{"formula": "In1 Rb1 Te2", "sg": "I4/mcm", "case": "temperature: 900, carriers: electrons, doping: 19", "xc": "AMSET, without screening, in r2SCAN with spin-orbit coupling", "n-type carrier mobility at 900 K computed with AMSET [cm²/(V s)]": 18, "AMSET-predicted Seebeck coefficient α at 900 K for 10¹⁹ cm⁻³ electron doping [μV K⁻¹]": -360, "AMSET power factor at 900 K and optimal electron doping [μW/(cm K²)]": 8.4}
{"formula": "C1 N3 Ti4", "sg": "R-3m", "xc": "r2SCAN+rVV10", "ρ [g/cm^3]": 5.31, "decomposition energy (negative if stable) [meV per atom]": 11, "cohesive energy [eV atom⁻¹]": 7.01, "DOS(E_F) [per eV per atom]": 0.34}
{"formula": "Ti2Si", "sg": "I4/mmm", "xc": "DFT-r2SCAN", "rms group velocity of electrons at the Fermi energy [10⁵ m/s]": 3.74, "ω_p,a [eV]": 3.15, "unscreened plasma frequency along b [eV]": 3.15, "ħω_p,c [eV]": 3.38}
{"formula": "Cu2 Hf1 Na2 S4", "sg": "C2/m", "xc": "PBEsol with ACBN0's U's", "site-averaged ACBN0 Hubbard correction U for the p manifold of the anion with the highest electronegativity [eV]": 2.3}
{"formula": "Dy4 Mg1 S7", "sg": "C2/m", "xc": "DFT-HSE06", "remark": "4f levels left out", "calculated minimum vertical gap between the valence and conduction bands [eV]": 1.99}
{"formula": "strontium orthogermanate", "sg": "P2_1/c", "xc": "DFT-HSE06", "net magnetic moment μ [μ_B/atom]": 0.00}
{"formula": "Mg2SiO4", "sg": "Fd-3m", "experimental value": "Mg2SiO4 (forsterite, Pnma): band gap = 8.8 eV (298 K, approximate value)", "xc": "DFT-HSE06", "calculated minimum vertical gap between the valence and conduction bands [eV]": 7.00}
{"formula": "(510)-oriented Ag3 Cl7 Pb2 surface", "sg": "Cmc2_1", "xc": "r2SCAN+rVV10", "surface energy [J m⁻²]": 0.32}